Calculated properties

1. Y8Ge5Sb (I-4): r2SCAN plasma frequency 1.40 eV, rms Fermi velocity 1.79 ×10⁵ m/s, resistivity times mean free path 49.6 ×10⁻¹⁶ Ω m², lowest plasma frequency 1.27 eV, highest plasma frequency 1.64 eV, resistivity times mean free path along best axis 37.9 ×10⁻¹⁶ Ω m²
2. Ti₃Ga₂Al (C2/c): r2SCAN plasma frequency 2.26 eV, rms Fermi velocity 2.76 ×10⁵ m/s, resistivity times mean free path 29.6 ×10⁻¹⁶ Ω m², lowest plasma frequency 1.91 eV, highest plasma frequency 2.49 eV, resistivity times mean free path along best axis 26.6 ×10⁻¹⁶ Ω m²
3. BaMg₂RhZn (P4/mmm): r2SCAN plasma frequency 4.28 eV, rms Fermi velocity 5.63 ×10⁵ m/s, resistivity times mean free path 17.1 ×10⁻¹⁶ Ω m², lowest plasma frequency 4.25 eV, highest plasma frequency 4.34 eV, resistivity times mean free path along best axis 15.6 ×10⁻¹⁶ Ω m²
4. Ca3Pd4Sn2P2 (P-3m1): r2SCAN plasma frequency 3.86 eV, rms Fermi velocity 7.15 ×10⁵ m/s, resistivity times mean free path 24.0 ×10⁻¹⁶ Ω m², lowest plasma frequency 0.89 eV, highest plasma frequency 4.68 eV, resistivity times mean free path along best axis 16.3 ×10⁻¹⁶ Ω m²
5. Mn₂NiPt₈ (C2/m): r2SCAN plasma frequency 2.71 eV, rms Fermi velocity 2.27 ×10⁵ m/s, resistivity times mean free path 18.4 ×10⁻¹⁶ Ω m², lowest plasma frequency 2.45 eV, highest plasma frequency 2.88 eV, resistivity times mean free path along best axis 15.7 ×10⁻¹⁶ Ω m²
6. Sc₂AuIn (Fm-3m): r2SCAN plasma frequency 4.08 eV, rms Fermi velocity 5.00 ×10⁵ m/s, resistivity times mean free path 15.4 ×10⁻¹⁶ Ω m²
7. CaMgAu (Pnma): r2SCAN plasma frequency 4.55 eV, rms Fermi velocity 6.25 ×10⁵ m/s, resistivity times mean free path 16.1 ×10⁻¹⁶ Ω m², lowest plasma frequency 4.14 eV, highest plasma frequency 4.83 eV, resistivity times mean free path along best axis 13.5 ×10⁻¹⁶ Ω m²
8. SrCaCuS₃ (Cmcm): r2SCAN plasma frequency 1.12 eV, rms Fermi velocity 1.77 ×10⁵ m/s, resistivity times mean free path 72.9 ×10⁻¹⁶ Ω m², lowest plasma frequency 0.32 eV, highest plasma frequency 1.72 eV, resistivity times mean free path along best axis 32.4 ×10⁻¹⁶ Ω m²
9. Zr₂Pd₄ZnAl (P-3m1): r2SCAN plasma frequency 4.41 eV, rms Fermi velocity 4.53 ×10⁵ m/s, resistivity times mean free path 12.4 ×10⁻¹⁶ Ω m², lowest plasma frequency 3.93 eV, highest plasma frequency 4.63 eV, resistivity times mean free path along best axis 11.6 ×10⁻¹⁶ Ω m²
10. La₃Pd₃Al (Cmcm): r2SCAN plasma frequency 2.79 eV, rms Fermi velocity 2.99 ×10⁵ m/s, resistivity times mean free path 21.1 ×10⁻¹⁶ Ω m², lowest plasma frequency 2.10 eV, highest plasma frequency 3.50 eV, resistivity times mean free path along best axis 14.1 ×10⁻¹⁶ Ω m²
11. La₂Rh₃IrGa₄ (P-4m2): r2SCAN plasma frequency 3.70 eV, rms Fermi velocity 4.74 ×10⁵ m/s, resistivity times mean free path 17.6 ×10⁻¹⁶ Ω m², lowest plasma frequency 2.74 eV, highest plasma frequency 4.10 eV, resistivity times mean free path along best axis 14.4 ×10⁻¹⁶ Ω m²
12. Lu₂Co₁₂P₇ (P-6): r2SCAN plasma frequency 1.35 eV, rms Fermi velocity 1.47 ×10⁵ m/s, resistivity times mean free path 42.5 ×10⁻¹⁶ Ω m², lowest plasma frequency 1.06 eV, highest plasma frequency 1.79 eV, resistivity times mean free path along best axis 23.1 ×10⁻¹⁶ Ω m²